compound & system & functional & remark & Rh–H bond length [Å] & d$_{min}$(Rh–Rh) [Å] & longest Rh-Rh bond distance [Å] \\
\hline
adsorbate-free Rh(111) & surface Rh atom (bonded to H and 9 Rh; level with the adsorbate-free surface's top heavy atom; one of 3 alike) beside the adsorbed product of the step Et* → CH2=CH2* + H* (earlier: Et is adsorbed alone), coverage 1.01 per nm² & r2SCAN+rVV10 & the product may have lower forms & 1.87 & 2.65 & 2.74 \\